DFT results

1. m-hafnium oxide, Cr substitutional on Hf, net spin 3 μB at charge -1 and 4 μB at charge -2: HSE06 (remark: one vibration describes it poorly; the host also self-traps holes; such barriers missed their lab check, and real ones can be far lower) Marcus barrier for valence-band hole capture by the -2 charge state 1.15 eV
2. diamond cubic Si (space group Fd-3m), interstitial Ir, net spin 1 μB at charge 0 and 0 μB at charge -1: r²SCAN (remark: other motions may carry the capture; the carrier changes its orbital on the way; such barriers missed their lab check, and real ones can be far lower) Marcus barrier for valence-band hole capture by the -1 charge state 0.11 eV